Computed values

| Compound | Space group | System | Functional | Remark | Surface energy [J/m²] |
|---|---|---|---|---|---|
| IrTe₅ | No. 12 | (010) facet, 4.1 Å thick | MS1 | doubtful: it includes the strain energy of another functional's geometry | 0.33 |
| Y₃Ru₂Zn | No. 123 | (110) facet, 7.2 Å thick | BEEF-vdW | doubtful: it includes the strain energy of another functional's geometry | 1.40 |
| Au₄CuGa | No. 65 | (010) facet, 16.3 Å thick | r²SCAN | - | 0.83 |
| Ru₂CoNi₂Al₅ | No. 123 | (110) facet, 4.2 Å thick | SevenNet-l3i5 (machine-learned potential) | - | 1.86 |
| Sr2Cu | I4/mmm | (101) surface, 11.0 Å film | GGA-PBEsol | - | 0.56 |
| Pd₂Ni₂AgIn₅ | No. 156 | (112̄0) facet, 6.6 Å thick | HSE | doubtful: it includes the strain energy of another functional's geometry | 0.97 |
| HfCoNiIn | F-43m | (110) surface, 6.6 Å film | HSEsol | doubtful: it includes the strain energy of another functional's geometry | 2.18 |
| NbMoSi | P-62m | (10-10) surface, 17.9 Å film | PET-OMat-S (machine-learned potential) | - | 2.49 |
| RuIr₅ | No. 65 | (100) facet, 7.6 Å thick | rMS-RPBEl | doubtful: it includes the strain energy of another functional's geometry | 3.34 |
| InGa4Bi | P6/mmm | (11-20) surface, 9.5 Å film | GGA-PBEsol | - | 0.45 |
| Y₅Te | No. 123 | (110) facet, 8.0 Å thick | HSE | doubtful: it includes the strain energy of another functional's geometry | 0.86 |
| WTi₂SiC₄ | No. 156 | (112̄0) facet, 6.5 Å thick | r²SCAN+rVV10+SOC | doubtful: it includes the strain energy of another functional's geometry | 2.21 |